DFT results

AlSiS3 (P-31m) by r2SCAN+D3(BJ) => enthalpy of formation -1.0 eV per atom
HfZrV2Se8 (C2/m, monoclinic) by r2SCAN+D3(BJ) => enthalpy of formation -1.1 eV per atom
Mg3Au4Zn (P4/mmm, tetragonal) by rev-vdW-DF2 (remark: doubtful: it includes the strain energy of another functional's geometry) => enthalpy of formation -0.5 eV per atom
MgIr2In (Fm-3m, cubic) by MACE-MPA-0 (machine-learned potential) => enthalpy of formation -0.2 eV per atom
AgHg2AlTe4 (I-42m, tetragonal) by MS2 (remark: doubtful: it includes the strain energy of another functional's geometry) => enthalpy of formation -0.3 eV per atom
NpCu2Ge2 (I4/mmm, tetragonal) by MACE-MPA-0 (machine-learned potential) => enthalpy of formation -0.2 eV per atom
Fe4Co4Si3Ge (Pm) by PBEsol => enthalpy of formation -0.4 eV per atom
LaY4GaSe4 (Cm) by r2SCAN (remark: doubtful: it includes the strain energy of another functional's geometry) => enthalpy of formation -1.9 eV per atom
kyanite (Al2SiO5) by SevenNet-0 (machine-learned potential) => enthalpy of formation -3.0 eV per atom; vs lab value: formation enthalpy -2594.3 kJ/mol, or -3.361 eV/atom (kyanite, 298 K)
TaMnFe2Co4As4 (Pm, monoclinic) by rMS-RPBEl (remark: doubtful: it includes the strain energy of another functional's geometry) => enthalpy of formation -0.3 eV per atom
Pb3Sn2Se2Te3 (R3m, rhombohedral) by TM (remark: doubtful: it includes the strain energy of another functional's geometry) => enthalpy of formation -0.4 eV per atom
W2Co (I4/mcm, tetragonal) by HSE06 (remark: doubtful: it includes the strain energy of another functional's geometry) => enthalpy of formation 0.3 eV per atom
Sc2Cu2In (P4/mbm, tetragonal) by OFR2 (remark: doubtful: it includes the strain energy of another functional's geometry) => enthalpy of formation -0.4 eV per atom
Hg6As3PCl4 (P1) by rev-vdW-DF2 => enthalpy of formation -0.3 eV per atom
Zr5SeS3 (Cm, monoclinic) by AM05 (remark: doubtful: it includes the strain energy of another functional's geometry) => enthalpy of formation -1.4 eV per atom
Ba2CuZn (P63/mmc) by r2SCAN => enthalpy of formation -0.1 eV per atom